non-crystalline HfO2 bearing 6.7 OH nm⁻², then with Cl in place of OH at 0.8 nm⁻², recoil ejection of HfCl from the surface, HfCl launched as a whole along the outward normal, its Hf having 6 bonds to surface O and lying 2.19 Å below the outermost atom, 1.19 nm² surface cell, T = 0 K by PBEsol on r²SCAN geometries (remark: not checked against measurements; a learned potential made the glass) => unrelaxed removal energy of neutral HfCl (all atoms fixed) 20.64 eV